## Ba5ZnCd5 intermetallic (space group Amm2), +1% biaxial strain in the (001) plane
PBEsol results
calculated band gap: 0.00 eV

## SrCo2O3 (space group Cmmm), +2.25% shear strain between [001] and [010]
HSE03 results
calculated band gap: 0.00 eV

## PrMnSi (praseodymium manganese silicide) (space group P4/nmm)
PBEsol results
calculated band gap: 0.00 eV

## Ti4NiAg intermetallic (space group P4/mmm), +2% biaxial strain in the (110) plane, other dimensions held
HSE06 results
calculated band gap: 0.00 eV